DFT results

compound & symmetry & system & method & remark & result \\
\hline
low quartz (silicon dioxide) & - & zirconium-on-silicon substitution paired with a gallium-on-silicon substitution, total spin moment of 2 μB in the +1 charge state and 1 μB in the 0 charge state, with a metastable structure in the 0 charge state & HISS & it has rearranged away from the named sites; the same atoms are lower as another defect; such values missed their lab check & vertical emission energy if radiative (electron capture at charge +1) 5.16 eV; vertical photoionization energy (hole release from charge +1) 3.82 eV \\
A-type lanthana & - & oxygen self-interstitial, N↑ − N↓ equivalent to 1 μB at q = +1 and 0 μB at q = 0 & DFT-r2SCAN & one charge is never the lowest (negative U); one charge would lose its carrier to a band; such energies were too low in their lab check & vertical emission energy if radiative (electron capture at charge +1) 3.48 eV \\
β-Ga2O3 & C2/m & interstitial H next to interstitial O, net spin 0 μB at charge +1 and 1 μB at charge 0 & DD-r2SCAN & a lower electronic state was found; one charge is never the lowest (negative U); the host also self-traps holes; such values missed their lab check & vertical emission energy if radiative (hole capture at charge 0) 0.18 eV \\
C & Fd-3m & Ge on C's site next to interstitial H, net spin 1 μB at charge 0 and 0 μB at charge -1, in a metastable form at charge 0 & HISS & the pair isn't bound at some charges; such values missed their lab check & vertical emission energy if radiative (electron capture at charge 0) 1.45 eV; vertical photoionization energy (electron release from charge -1) 1.79 eV; vertical emission energy if radiative (hole capture at charge -1) 4.23 eV; vertical photoionization energy (hole release from charge 0) 4.57 eV \\